First-principles data

| crystal | case | method | remark | result |
|---|---|---|---|---|
| amorphous In-Zn oxide (In:Zn = 2:1) | In atom (with a share of the trapped electrons; neighbours O at 2.13, 2.17 and 2.25 Å; nearest metal Zn at 2.65 Å; 4.25 Å from the defect) at interstitial H (charge -1; as a hydroxyl; nearest metals Zn at 2.4 Å, Zn at 2.5 Å, Zn at 2.5 Å, Zn at 2.6 Å and In at 3.0 Å) | LAK ΔSCF on r2SCAN geometries | not checked against measurements; a learned potential made the glass; it may ionize in a larger cell; metals trap two of the electrons, and in HSE06 such forms are almost never as stable as charge +1; without the cell's charged background, about 0.2 eV higher per unit of positive charge | core-level In 3d binding-energy shift (relative to its element's mean in the defect-free film) -0.65 eV |
| amorphous In-Ga-Zn oxide (In:Ga:Zn = 2:3:1) | random atom, defect-free | HSE06 ΔSCF on r2SCAN geometries | not checked against measurements; a learned potential made the glass | core-level In 3d binding-energy shift (relative to its element's mean in the defect-free film, mean over 16 sites) -0.09 eV; core-level In 3d binding-energy shift (relative to its element's mean in the defect-free film, lowest of 16 sites) -0.65 eV; core-level In 3d binding-energy shift (relative to its element's mean in the defect-free film, highest of 16 sites) 0.30 eV; scatter (1σ) of the core-level In 3d binding-energy shift (over 16 sites) 0.25 eV; core-level In 3d binding-energy shift (relative to its element's mean in the defect-free film, mean over the 4 sites where it's bonded to 5 O) -0.16 eV; core-level In 3d binding-energy shift (relative to its element's mean in the defect-free film, mean over the 12 sites where it's bonded to 6 O) -0.07 eV |
| amorphous In2O3 | In atom (with a share of the trapped electrons; neighbours O at 2.15, 2.24, 2.24 and 2.34 Å; nearest metal In at 3.10 Å; 3.28 Å from the defect) at interstitial H (charge -1; as a hydroxyl; nearest metals In at 2.5 Å, In at 2.6 Å, In at 2.6 Å, In at 2.7 Å and In at 3.0 Å) | r2SCAN ΔSCF | not checked against measurements; a learned potential made the glass; it may ionize in a larger cell; metals trap two of the electrons, and in HSE06 such forms are almost never as stable as charge +1; includes a lasting rearrangement of the glass; without the cell's charged background, about 0.2 eV higher per unit of positive charge | core-level In 3d binding-energy shift (relative to its element's mean in the defect-free film) -0.58 eV |
| a-In–Ga–Zn–O with cation ratio In:Ga:Zn = 10:1:1 | In atom (neighbours O at 2.15, 2.18, 2.20 and 2.33 Å; H at 1.74 Å; nearest metal Zn at 3.33 Å; 1.74 Å from the defect) at interstitial H (charge -1; as H on metal; nearest metals In at 1.7 Å, Zn at 2.2 Å, Ga at 3.0 Å, In at 3.1 Å and In at 3.5 Å) | r2SCAN ΔSCF | not checked against measurements; a learned potential made the glass; usually not the lowest form at this charge; includes a lasting rearrangement of the glass; without the cell's charged background, about 0.2 eV higher per unit of positive charge | core-level In 3d binding-energy shift (relative to its element's mean in the defect-free film) 0.33 eV |